* Na3Ag2AuS3 (Pnma, #62): r²SCANh calculated bandgap 2.55 eV
* marcasite-type RuTe2 (Pnnm), temperature: 300: DFT-r2SCAN lattice thermal conductivity along the most conductive direction at 300 K (BTE, r2SCAN) 26.45 W/(m K), isotropic average of the lattice thermal conductivity tensor at 300 K without isotopic disorder (phonon Boltzmann equation, r2SCAN meta-GGA) 26.89 W/(m K), Γ_4ph/Γ_total of heat-carrying phonons at 300 K (r2SCAN, BTE) 4.2 %, cutoff MFP giving half of the total lattice thermal conductivity at 300 K by the BTE with the r2SCAN meta-GGA 73.0 nm, r2SCAN phonon thermal conductivity in the a direction at 300 K from Boltzmann transport theory 22.56 W/(m K), lattice thermal cond. κ_latt ∥ b (T = 300 K, r2SCAN, Boltzmann eq.) 21.11 W/(m K)